Computed values

At the GGA-PBEsol level, BiCa4ITe2 (100) (space group I4/mmm, no. 139) (6.3 Å film) shows an ionization energy of 4.35 eV.
At the GGA-PBEsol level, an yttrium substitutional on tantalum in potassium tantalum oxide (KTaO3) (space group Pm-3m, no. 221) (1 in 7) shows a computed widest gap near the Fermi level of 2.546 eV and a computed gap between filled and empty levels of 0.000 eV. Experiment gives KTaO3 (Pm-3m) a band gap of 3.5 eV (n-type).
According to HSEsol, neutral oxygen at an interstitial site in Au3Ba2CaSn4 (space group P-4m2, no. 115) (30-atom cell) has a density of states within about 0.4 eV of the Fermi level of 0.373 states/eV per atom.
According to rVV10, a neutral S vacancy (site 4 of 8) in Hf2TiSnS8 (space group P3m1) (36-atom cell, from the pure elements) has a formation energy of 1.68 eV.
At the HSE03 level, a cobalt substitutional on platinum in Cu3Pt2 (space group C2/m, no. 12) (1 in 12) shows a density of states within about 0.4 eV of the Fermi level of 0.344 states/eV per atom, a spin polarisation near the Fermi level of -2.13 %, a net spin moment of the cell of 2.842 μB and a largest spin moment on one atom of 2.501 μB.
According to DD-RSH-CAM, HfPtS6Ti (space group P3m1, no. 156) has a computed widest gap near the Fermi level of 1.124 eV and a computed gap between filled and empty levels of 1.124 eV.
According to TASK, BaIr2Sn2 (100) (space group P4/nmm, no. 129) (6.8 Å film) has a work function of 3.05 eV.
At the rev-vdW-DF2 level, S8Sn3Zr (space group Cm, no. 8) shows a formation energy of -0.78 eV/atom.
According to DD-RSH-CAM, Al3As3InP (space group Pm, no. 6) has a computed band gap of 1.86 eV.
According to HSE, N6Sr (010) (space group Fddd, no. 70) (14.4 Å film) has a surface energy of 0.31 J/m2.
According to HISS, a (100) film of SrMgPd (about 8 Å thick, with Si for the outermost Pd) has a computed band gap of 0.00 eV.
According to GGA-PBEsol, a (100) slab of europium hydride bromide (EuHBr) (space group P4/nmm, no. 129) (4.1 Å film) has an ionization energy of 3.32 eV.